DFT results

Task: estimate the transition-state theory on r2SCAN+rVV10 result for a single Ga adatom on Pt(100) (remark: this method missed its lab check on barriers).
Answer: rate per path of hopping in the easiest direction (25 °C) 2.2e-05 s⁻¹, rate per path of hopping in the easiest direction (100 °C) 0.070 s⁻¹, rate per path of hopping in the easiest direction (250 °C) 700 s⁻¹ and rate per path of hopping in the easiest direction (400 °C) 120000 s⁻¹

Task: estimate the transition-state theory on r2SCAN+rVV10 result for a single nitrogen atom on the (110) face of aluminum (remark: this method missed its lab check on barriers).
Answer: rate per path of hopping in the easiest direction (25 °C) 0.56 s⁻¹, rate per path of hopping in the easiest direction (100 °C) 270 s⁻¹, rate per path of hopping in the easiest direction (250 °C) 300000 s⁻¹ and rate per path of hopping in the easiest direction (400 °C) 1.5e+07 s⁻¹

Q: What does transition-state theory on PBEsol with r2SCAN+rVV10's prefactor give for one Mn adatom on the Cu(111) surface biaxially compressed by 1.5% (remark: not checked against measurements; only a scale, as the barrier is under 3 kT)?
A: The rate per path of hopping in the easiest direction (25 °C) is 5.8e+11 s⁻¹, the rate per path of hopping in the easiest direction (100 °C) is 7.1e+11 s⁻¹, the rate per path of hopping in the easiest direction (250 °C) is 9e+11 s⁻¹ and the rate per path of hopping in the easiest direction (400 °C) is 1e+12 s⁻¹.

Task: estimate the transition-state theory on RPBE with r2SCAN+rVV10's prefactor result for a single oxygen atom on the (0001) face of osmium (remark: the same calculation in r2SCAN+rVV10 missed its lab check on barriers).
Answer: rate per path of hopping in the easiest direction (25 °C) 77 s⁻¹, rate per path of hopping in the easiest direction (100 °C) 13000 s⁻¹, rate per path of hopping in the easiest direction (250 °C) 4.9e+06 s⁻¹ and rate per path of hopping in the easiest direction (400 °C) 1.3e+08 s⁻¹

Task: estimate the transition-state theory on rev-vdW-DF2 result for the Pb monomer on monolayer MoSe$_{2}$ (remark: the same calculation in r2SCAN+rVV10 missed its lab check on barriers; the prefactor is assumed, and may be tenfold off).
Answer: rate per path of hopping in the easiest direction (25 °C) 4.6e+10 s⁻¹ and rate per path of hopping in the easiest direction (100 °C) 1.5e+11 s⁻¹

Task: estimate the transition-state theory on RPBE result for an individual Ni adatom on top of the second pseudomorphic Ni layer on Ru(0001) (remark: not checked against measurements; it's partly embedded in the top layer; the added element's arrangement is assumed; the prefactor is assumed, and may be tenfold off).
Answer: rate per path of hopping in the easiest direction (25 °C) 6.4e+06 s⁻¹, rate per path of hopping in the easiest direction (100 °C) 1.3e+08 s⁻¹, rate per path of hopping in the easiest direction (250 °C) 4.2e+09 s⁻¹ and rate per path of hopping in the easiest direction (400 °C) 3.1e+10 s⁻¹

Q: What does transition-state theory on rev-vdW-DF2 give for a Ge monomer on the bare TiN(111) surface with Ti termination (remark: the same calculation in r2SCAN+rVV10 missed its lab check on barriers; the program warned about an electronic state)?
A: The rate per path of hopping in the easiest direction (25 °C) is 1.8e+08 s⁻¹, the rate per path of hopping in the easiest direction (100 °C) is 1.3e+09 s⁻¹, the rate per path of hopping in the easiest direction (250 °C) is 1.1e+10 s⁻¹ and the rate per path of hopping in the easiest direction (400 °C) is 3.8e+10 s⁻¹.

Task: estimate the transition-state theory on RPBE result for a single Zn adatom on Fe(100) (remark: the same calculation in r2SCAN+rVV10 missed its lab check on barriers).
Answer: rate per path of hopping in the easiest direction (25 °C) 2.8e+08 s⁻¹, rate per path of hopping in the easiest direction (100 °C) 2.2e+09 s⁻¹, rate per path of hopping in the easiest direction (250 °C) 2.3e+10 s⁻¹ and rate per path of hopping in the easiest direction (400 °C) 8.5e+10 s⁻¹

Task: estimate the transition-state theory on RPBE with r2SCAN+rVV10's prefactor result for a single iron atom on the (100) face of tantalum (remark: the same calculation in r2SCAN+rVV10 missed its lab check on barriers; functionals disagree on its spin).
Answer: rate per path of hopping in the easiest direction (25 °C) 8.7e-09 s⁻¹, rate per path of hopping in the easiest direction (100 °C) 0.00013 s⁻¹, rate per path of hopping in the easiest direction (250 °C) 7.4 s⁻¹ and rate per path of hopping in the easiest direction (400 °C) 3200 s⁻¹

Q: What does transition-state theory on RPBE with r2SCAN+rVV10's prefactor give for a single Co atom adsorbed on a pseudomorphic Cu bilayer on Ir(111) (remark: not checked against measurements; the added element's arrangement is assumed; only a scale, as the barrier is under 3 kT)?
A: The rate per path of hopping in the easiest direction (25 °C) is 1.1e+12 s⁻¹, the rate per path of hopping in the easiest direction (100 °C) is 1.5e+12 s⁻¹, the rate per path of hopping in the easiest direction (250 °C) is 2e+12 s⁻¹ and the rate per path of hopping in the easiest direction (400 °C) is 2.4e+12 s⁻¹.

Task: estimate the transition-state theory on r2SCAN+rVV10 result for an adsorbed Ir monomer on ML 1T-SnS$_{2}$ (remark: this method missed its lab check on barriers; the prefactor is assumed, and may be tenfold off).
Answer: rate per path of hopping in the easiest direction (25 °C) 8e-29 s⁻¹, rate per path of hopping in the easiest direction (100 °C) 1.7e-20 s⁻¹, rate per path of hopping in the easiest direction (250 °C) 5.4e-11 s⁻¹ and rate per path of hopping in the easiest direction (400 °C) 1.1e-05 s⁻¹

Q: What does transition-state theory on HSE06//r2SCAN+rVV10 with r2SCAN+rVV10's prefactor give for an isolated Ir adatom on F-covered Si(111) (F bound 1:1 to the top-layer Si atoms) (remark: the same calculation in r2SCAN+rVV10 missed its lab check on barriers; it lies within the top layers, so is no ordinary adatom; the saddle lies beneath the surface; may depend on the cell and k-mesh; an idealized termination)?
A: The rate per path of hopping in the easiest direction (25 °C) is 220 s⁻¹, the rate per path of hopping in the easiest direction (100 °C) is 23000 s⁻¹, the rate per path of hopping in the easiest direction (250 °C) is 4.6e+06 s⁻¹ and the rate per path of hopping in the easiest direction (400 °C) is 8.7e+07 s⁻¹.

Q: What does transition-state theory on RPBE with r2SCAN+rVV10's prefactor give for a single silver atom on the (100) face of tungsten (remark: the same calculation in r2SCAN+rVV10 missed its lab check on barriers)?
A: The rate per path of hopping in the easiest direction (25 °C) is 2.2e+07 s⁻¹, the rate per path of hopping in the easiest direction (100 °C) is 2.1e+08 s⁻¹, the rate per path of hopping in the easiest direction (250 °C) is 2.8e+09 s⁻¹ and the rate per path of hopping in the easiest direction (400 °C) is 1.2e+10 s⁻¹.

Task: estimate the transition-state theory on PBEsol with r2SCAN+rVV10's prefactor result for a single Sb adatom on bare GaN(10-10) (remark: the same calculation in r2SCAN+rVV10 missed its lab check on barriers).
Answer: rate per path of hopping in the easiest direction (25 °C) 0.90 s⁻¹, rate per path of hopping in the easiest direction (100 °C) 290 s⁻¹, rate per path of hopping in the easiest direction (250 °C) 200000 s⁻¹ and rate per path of hopping in the easiest direction (400 °C) 7.8e+06 s⁻¹

Q: What does transition-state theory on PBEsol with r2SCAN+rVV10's prefactor give for a single Cr adatom on monolayer MoTe2 (remark: the same calculation in r2SCAN+rVV10 missed its lab check on barriers; a closer site of lower spin may have been missed)?
A: The rate per path of hopping in the easiest direction (25 °C) is 7.4e+07 s⁻¹, the rate per path of hopping in the easiest direction (100 °C) is 6.8e+08 s⁻¹, the rate per path of hopping in the easiest direction (250 °C) is 8.5e+09 s⁻¹ and the rate per path of hopping in the easiest direction (400 °C) is 3.4e+10 s⁻¹.

Task: estimate the transition-state theory on r2SCAN+rVV10 result for a lone Mn adatom on biaxially stretched graphene (3% tensile strain) (remark: this method missed its lab check on barriers; only a scale, as the barrier is under 3 kT).
Answer: rate per path of hopping in the easiest direction (250 °C) 1.6e+11 s⁻¹ and rate per path of hopping in the easiest direction (400 °C) 3.1e+11 s⁻¹

Q: What does transition-state theory on PBEsol with r2SCAN+rVV10's prefactor give for one Al adatom on adsorbate-free anatase TiO$_{2}$(101) (remark: the same calculation in r2SCAN+rVV10 missed its lab check on barriers; the adatom is metastable, as it's lower once it enters or rearranges the surface; it lies within the top layers, so is no ordinary adatom)?
A: The rate per path of hopping in the easiest direction (25 °C) is 1.8e-16 s⁻¹, the rate per path of hopping in the easiest direction (100 °C) is 1.6e-10 s⁻¹, the rate per path of hopping in the easiest direction (250 °C) is 0.0010 s⁻¹ and the rate per path of hopping in the easiest direction (400 °C) is 6.3 s⁻¹.

Task: estimate the transition-state theory on r2SCAN+rVV10 with PBEsol's prefactor result for a single silicon atom on the (111) face of palladium (remark: this method missed its lab check on barriers; the slab's magnetism may be an artefact).
Answer: rate per path of hopping in the easiest direction (25 °C) 2.6e+08 s⁻¹, rate per path of hopping in the easiest direction (100 °C) 1.9e+09 s⁻¹, rate per path of hopping in the easiest direction (250 °C) 1.8e+10 s⁻¹ and rate per path of hopping in the easiest direction (400 °C) 6.5e+10 s⁻¹